First-principles data

SiTe2 (space group I-42d), -1.6% uniaxial strain along [001]; TASK; calculated band-gap energy: 2.00 eV
Nb2Pt (space group P4/nmm); DFT (PBEsol); volume: 16.8 Å3/atom
rhombohedral TaW$_2$B$_6$ (space group R-3m, no. 166), -1% uniaxial strain parallel to [11-20]; r2SCAN meta-GGA; lattice parameter a: 5.286 angstrom; c: 9.942 angstrom; mass density: 12.78 g/cm^3; mean nearest-neighbour distance: 1.935 angstrom; shortest W–X distance (X in the first shell): 2.321 angstrom; maximum first-shell W–neighbour separation r$_{max}$: 2.504 angstrom
tetragonal ScAlN$_2$ (space group P4/nmm, no. 129), external pressure of 4.5 GPa; DFT (PBEsol); volume: 9.7 Å3/atom